First-principles data

Formula & Space group & Method & Lowest ω$_{opt}$(Γ) (< 0 if imaginary) [cm-1] \\
\hline
tetragonal RbLiBr$_{2}$ & #129 & PET-OMat-S (machine-learned potential) & 26.29 \\
Rh3Ni4 & I4/mmm & SevenNet-l3i5 (machine-learned potential) & 82.16 \\
Ca$_2$Pd$_3$Sb$_2$ & No. 12 & PET-MAD-S 1.6 (machine-learned potential) & 66.60 \\
C$_4$SiTa$_2$Zr & No. 156 & GGA-PBEsol & 61.14 \\
CGeSi$_3$ & No. 166 & GGA-PBEsol & 70.41 \\
KH2NiPO5 & Pmn21 & SevenNet-l3i5 (machine-learned potential) & -86.90 \\
NbS$_8$Zr$_3$ & No. 166 & rVV10 & 59.85 \\
BaFeO$_6$Te & No. 149 & MACE-MPA-0 (machine-learned potential) & 85.64 \\